According to r2SCAN+rVV10 and r2SCAN, Sr₂BaAs₄ (Fdd2, No. 43) has a piezoelectric stress coefficient e_33 maximized over crystal orientation of 0.42 C m⁻², a longitudinal d_max of 6.5 pC/N, a maximum shear piezoelectric charge constant of 8.0 pC/N, a hydrostatic piezoelectric strain coefficient (magnitude) of 4.1 pC/N, an effective g_33 along the optimum direction of 53.6 mV m/N and a maximum k_t² of 2.0 %. At the r2SCAN level, BaInBF₆ (P1, No. 1) shows a piezoelectric stress coefficient e_33 maximized over crystal orientation of 0.50 C m⁻², a hydrostatic piezoelectric strain coefficient (magnitude) of 5.3 pC/N, an effective g_33 along the optimum direction of 300 mV m/N, a maximum k_t² of 6.3 %, a maximum e_31,f of 0.64 C m⁻² and an energy-harvesting figure of merit FOM_max of 4.9 GPa.